Computed values

pristine am-Al2O3 surface, Cl atom (bonded to Hf; Cl-Hf 2.35 Å) of intact adsorbed HfCl4, coverage 0.90 per nm²; PBEsol ΔSCF on r2SCAN+rVV10 geometries (remark: its lab check passed, but had no case like this; one small patch, and a learned potential made the glass; at best metastable, as a reacted form is lower); Cl 2p3/2 core ionization energy (relative to the vacuum level of the surface with no adsorbate, calibrated using one experimental peak) 204.13 eV
Si3N4 (amorphous, 4.3 NH2 + 4.3 NH per nm²), Cl atom (bonded to 3 F, and to N of the surface) of intact adsorbed ClF3, coverage 0.86 per nm²; PBEsol ΔSCF on r2SCAN+rVV10 geometries (remark: its lab check passed, but had no case like this; one small patch, and a learned potential made the glass; the surface is metastable, as it has a lower form; at best metastable, as a reacted form is lower; less sure, as electrons probably drifted into a level that the hole pulls down); Cl 2p3/2 core ionization energy (relative to the vacuum level of the surface with no adsorbate, calibrated using one experimental peak) 206.89 eV